{"formula": "BeGeI6KNa", "sg": "R3", "xc": "HSE06 hybrid DFT", "theoretical minimum vertical band gap [eV]": 3.948, "directionally averaged hole effective mass (harmonic mean) [m_0]": 2.260}
{"formula": "Sn4Se3SC4N4F4", "sg": "Pm", "case": "+1.5% biaxial strain in the (001) plane", "xc": "vdW-DF", "theoretical minimum vertical band gap [eV]": 2.904}
{"formula": "As2S2Se", "sg": "R3m", "xc": "rev-vdW-DF2", "theoretical minimum vertical band gap [eV]": 0.594}
{"formula": "Li3NbSeTe3", "sg": "R3m", "xc": "DD-RSH-CAM", "theoretical minimum vertical band gap [eV]": 3.381}
{"formula": "Cu2Se3Si", "sg": "Cc", "case": "-0.8% biaxial strain parallel to (010)", "xc": "N12-SX", "theoretical minimum vertical band gap [eV]": 1.518}
{"formula": "FeSbSe", "sg": "P21/c", "case": "under biaxial strain of +2.4% in the (001) plane, other dimensions fixed", "xc": "DFT (PBEsol)", "theoretical minimum vertical band gap [eV]": 0.562}
{"formula": "Se3Sn2Sr", "sg": "Immm", "case": "under uniaxial strain of +2.4% in the [010] direction", "xc": "HSE06 hybrid DFT", "theoretical minimum vertical band gap [eV]": 1.205, "strain energy per atom [meV atom⁻¹]": 5.128, "uniaxial stress σ (positive in tension) [GPa]": 2.453}
{"formula": "CdSe3Zn2", "sg": "Cmc21", "xc": "r2SCAN meta-GGA", "theoretical minimum vertical band gap [eV]": 1.575}